DFT results

Q: What does GGA-PBE give for a (110) film of ZrS (about 8 Å thick, with O for the outermost S)?
A: The work function is 2.74 eV.

Q: What does GGA-PBEsol give for a rock-salt lanthanum monoselenide(110) slab (4.3 Å thick film)?
A: The work function is 2.63 eV.

Q: What does GGA-PBE give for a (0001) film of Ti3In (about 7 Å thick, with Hf for the outermost In)?
A: The work function is 4.25 eV.

Task: estimate the GGA-PBE result for the (001) surface of rock-salt InP (Fm-3m) (10.9 Å film).
Answer: work function 4.64 eV
Experimentally, InP (zincblende, F-43m) has a work function of 4.65 eV.

Task: estimate the PBE+D3(BJ) result for a freestanding sheet of NbMoS4 (Cm, monoclinic) (2-layer-thick film).
Answer: work function 6.01 eV

Q: What does r²SCAN give for a neutral missing S atom (v(S)) in a sheet of Hf3S2Se2Te2 (supercell of 27 atoms)?
A: The work function is 4.66 eV.

Q: What does GGA-PBE give for an ordered CoSi0.25Ge0.75(010) slab (Cm, monoclinic) (7.3 Å thick film)?
A: The work function is 4.58 eV.

Q: What does GGA-PBEsol give for a delta-titanium hydride(110) slab (7.7 Å thick film)?
A: The work function is 3.23 eV.